First-principles data

Ir(Me-amd)(CO) adsorbed on Al/Ir-terminated IrAl(110), Me-amd: N,N'-dimethylacetamidinate; rev-vdW-DF2; d_Ir–C of the adsorbed species 1.85 Å; d_C–O of the adsorbed species 1.17 Å